polar orthorhombic (Pca21) ZrO2 with Sc on 6.25% of the cation sites and compensating vacancies on 1.56% of the O sites, (111) film at -3% biaxial strain, one quasi-random Zr30Sc2O63 cell, lowest unconstrained path found for polarization reversal in 32 formula units
functional: r2SCAN meta-GGA
remark: not checked against measurements; the path passes a structure below both polar states
activation barrier for ferroelectric switching: 6.4 meV per formula unit

the aqueous conversion of [WO2(C6H4NO2)(OH)(H2O)] (distorted octahedral, singlet, ligand bound by 1 carboxyl O and 1 ring N) to [WO2(C6H4NO2)(OH)] (trigonal bipyramidal, singlet, ligand bound by 1 carboxyl O and 1 ring N), balanced by liquid water; ligand, in any protonation state: picolinate
functional: PBE0-D3(BJ)/SMD//B3LYP-D4 with no outer waters
remark: not checked against measurements
ΔG⦵ at 25 °C: 13.4 kJ/mol